At the RPBE level, (10-14)[1-210] STGB in hcp Hf (remark: not checked against measurements; may depend on the cell's size) shows a work of separation of 2.75 J/m².
At the DFT-PBEsol level, zinc- and silicon-codoped wurtzite GaN, with 12.5% and 12.5% of cation sites occupied, respectively (stress-free, Ga36Zn6Si6N48 SQS supercell, one configuration) (remark: not checked against measurements) shows a longitudinal sound speed along c at open circuit of 8.06 km/s.
According to CCSD(T)//PBE0-D3(BJ), the gas-phase reaction SiHCl3 + H2O → SiHCl2(OH) + HCl (remark: not checked against measurements; the barrier from the reactants' complex may be much higher) has an activation enthalpy at 298 K (one step, from separated reactants) of 79.4 kJ/mol.
At the r2SCAN on r2SCAN+rVV10 geometries level, a surface Mo atom (bonded to 10 Mo, and to Al of the adsorbate; level with the adsorbate-free surface's top heavy atom) beside reacted AlMe2Cl (split into C2H6Al (on Mo) and Cl (on Mo)) on bare Mo(110) (coverage 0.89 per nm²) (remark: other products may be lower) shows a Bader charge of Mo (ground state) of -0.28 e and a Bader charge of Mo (with the core hole, counting its charge) of -0.75 e.
According to B2GP-PLYP-D3(BJ)//ωB97X-D3(BJ), the gas-phase dissociative electron attachment e⁻ + OAc → CO2 + CH3⁻ (parent molecule: the neutral radical of the acetato ligand) (remark: not checked against measurements) has a thermochemical threshold energy at 0 K of -0.65 eV.
At the DD-r2SCAN level, Ga substituting for P (Ga_P) in zinc-blende InP (total spin moment of 1 μB in the -1 charge state and 0 μB in the -2 charge state) (remark: such values missed their lab check) shows a relaxation energy (charge -1, from the geometry of charge -2) of 0.23 eV, a Huang Rhys factor (charge -1, from the geometry of charge -2) of 16, an effective phonon energy (charge -1, along the -1/-2 configuration coordinate) of 13 meV, a relaxation energy (charge -2, from the geometry of charge -1) of 0.26 eV, a Huang Rhys factor (charge -2, from the geometry of charge -1) of 16 and an effective phonon energy (charge -2, along the -1/-2 configuration coordinate) of 15 meV.
At the CCSD(T)//ωB97X-D3(BJ) level, the gas-phase dissociative electron attachment e⁻ + AsH2Me → AsHMe⁻ + H (remark: not checked against measurements) shows a thermochemical threshold energy at 0 K of 2.16 eV.
At the r2SCAN+rVV10//rev-vdW-DF2 level, the reaction between AlH2 and Co(tmeda)Cl2 giving AlH2Cl and Co(tmeda)Cl on the Al/Co-terminated (110) facet of CoAl (all species adsorbed) (tmeda: tetramethylethylenediamine) (remark: the same calculation in rev-vdW-DF2 missed its lab check; the energy of spin polarization is rev-vdW-DF2's; may be too high, as its change with spin is borrowed; only an estimate, as no saddle converged; the slab's lower magnetic state isn't used; further bonds break past the saddle) shows an activation barrier from the separately adsorbed reactants of 0.87 eV.
At the ωB97M-V//ωB97X-D3(BJ) level, the gas-phase oxidative addition of N2H4 to Ru(tmm)(CO)2 to give Ru(NH2)2(tmm)(CO)2 (tmm: trimethylenemethane) (remark: spin-contaminated) shows a Eckart tunneling factor at the highest transition state (100 °C, singlet path) of 2, a Eckart tunneling factor at the highest transition state (200 °C, singlet path) of 1.5, a Eckart tunneling factor at the highest transition state (300 °C, singlet path) of 1.3 and a Eckart tunneling factor at the highest transition state (400 °C, singlet path) of 1.2.
According to r2SCAN+rVV10, Bi adatom on suspended single-layer 1H-MoS2 with a single Re_Mo substitution (activated state for permeation through the membrane) has a distance from the sheet's mid-plane of 1.13 Å, a Bader charge of Bi of 0.92 e, a Hirshfeld moment of Bi of 0.00 μB, a net spin moment of 0 μB, a shortest Bi-S distance of 2.49 Å and a shortest Bi-Re distance of 2.71 Å.
According to CCSD(T)//PBE0-D3(BJ), the gas-phase reaction Ca(NEt2)2 → CaH(NEt2) + EtN=CHMe (remark: not checked against measurements) has a reaction enthalpy at 298 K of 161.6 kJ/mol.
According to RPBE on r2SCAN geometries, Sn substituting for W (Sn_W) in WSi2 in I4/mmm (remark: not checked against measurements; may not be converged with the cell's size) has a solution energy (against bulk Sn and bulk W) of 5.86 eV.